DFT results

rutile GeO2, Ga atom occupying a Ge lattice site (Ga_Ge), charge 0, spin 1/2, about Cs symmetry, nucleus: Ga with 6 O at 1.88 to 2.06 Å, part of the defect, 2.06 Å from the atom with the most spin; DD-PBE0 on HSE06 geometries; ⁶⁹Ga quadrupolar coupling constant C_Q: -13.1 MHz; ∫(ρ↑ − ρ↓) dV over the atom's Voronoi cell: -0.006 electrons
hexagonal GaN, Sc–As complex (Sc_Ga–As_N), charge +2, spin 1, about Cs symmetry, nucleus: Ga with 4 N at 1.92 to 1.97 Å, 5.01 Å from the atom with the most spin, mean of 2 alike; PBEsol on HSE06 geometries; ⁶⁹Ga quadrupolar coupling constant C_Q: 10.9 MHz; ∫(ρ↑ − ρ↓) dV over the atom's Voronoi cell: 0.007 electrons
rock salt GaN with Be on 4.17% of the cation sites and Sn on 4.17% of the cation sites, stress-free, one quasi-random Ga44Be2Sn2N48 cell; LDA (remark: not checked against measurements); a-axis lattice constant: 4.203 Å
α-cristobalite SiO2(101) with a single-silanol density of 4.9 nm⁻², reaction O-H* + POCl3 → O-POCl2* + HCl (first ligand exchange), simulation box cross-sectional area: 1.63 nm2; rev-vdW-DF2//r²SCAN+rVV10 (remark: not checked against measurements); energy change on reactant adsorption (adsorbed minus separated): -0.60 eV; reaction energy after byproduct desorption, relative to the separated reactants: -0.74 eV; ΔE_rxn from separated reactants to products still adsorbed on the surface: -1.07 eV; desorption energy of the gas-phase product: 0.33 eV
cleavage by aqueous HF2⁻ of the P–O bond in the PSG cluster model PO(OH)2-OPO(OH)2, with 3 extra explicit water molecules and 1 M etchant, via an associative route; LC-ωPBE-D3(BJ)/SMD//B3LYP-D4 (remark: this method missed its lab check; the change with temperature is unreliable); log10(k_Eyring/s⁻¹) per bond at 80 °C with 1 mol/L etchant: -0.9
layered hexagonal AlN co-doped with 16.7 cat% Ca and 16.7 cat% Ti, held flat, epitaxial constraint: wurtzite-phase (0001), biaxial strain +2%, single quasirandom configuration, Al32Ca8Ti8N48; HSE06 on r²SCAN+rVV10 geometries (remark: not checked against measurements); energy relative to the wurtzite film: 216.9 meV per formula unit
4H-SiC, O–F complex (O_i–F_C), 4H polytype, charge 0, Cs symmetry, atom: the defect's O, with 2 Si as neighbours; r2SCAN; largest principal self-force constant with all other atoms frozen: 47.2 eV/Å²; on-site force constant along the intermediate principal axis (all other atoms fixed): 18.9 eV/Å²; lowest eigenvalue of the single-atom Hessian (all other atoms frozen): 5.52 eV/Å²
rutile MgF2 in P42/mnm, C on Mg's site; DD-RSH-CAM; zero-phonon energy for hole capture at a centre of charge +1: 8.04 eV; relaxation energy E_rel (hole capture, initial charge +1): 5.85 eV; average vibrational quantum for hole capture by a center of charge +1: 60 meV; lower-bound estimate of the Huang–Rhys parameter S for hole trapping in charge state +1: 97.4; ΔE_b (classical, nonradiative hole capture, q = +1): 0.20 eV; E_em (radiative h⁺ capture, initial charge +1): 2.18 eV